{"compound": "TiVGa2", "space_group": "P4/mmm", "method": "r2SCAN", "electrons per atom (filled shells, Ti 3d)": 3.0, "band centre from the Fermi level (filled shells, Ti 3d) [eV]": -1.55, "electrons per atom (filled shells, V 3d)": 3.9, "band centre from the Fermi level (filled shells, V 3d) [eV]": -1.93, "electrons per atom (filled shells, Ga 4s)": 1.1, "band centre from the Fermi level (filled shells, Ga 4s) [eV]": -7.29}